Within r2SCAN+rVV10, a Hf atom (bonded to 4 I, and to 3 O of the surface) of intact adsorbed HfI4 on amorphous Al2O3 with 7.2 OH per nm² (coverage 0.90 per nm²) (remark: one small patch, and a learned potential made the glass; the surface is metastable, as it has a lower form; a bond of the surface opens) is found to have a shortest Hf–I bond length of 2.80 Å, a Hf-I bond length (max) of 2.93 Å, a shortest Hf–O bond length to the surface of 2.16 Å, a longest Hf–O bond length to the surface of 2.42 Å and a vertical offset Δz from the highest non-H atom of the pre-adsorption surface of 0.3 Å.
A Hf atom (bonded to 4 I, and to N of the surface) of intact adsorbed HfI4 on Si3N4(0001) (β phase, NH2: 6.0 nm⁻², NH: 6.0 nm⁻²) (θ = 0.67 nm⁻²) was studied in r2SCAN+rVV10, where its shortest Hf–I bond length equals 2.75 Å, its Hf-I bond length (max) equals 2.81 Å, its Hf(adsorbate)-N(surface) bond distance equals 2.20 Å and its vertical offset Δz from the highest non-H atom of the pre-adsorption surface equals 2.2 Å.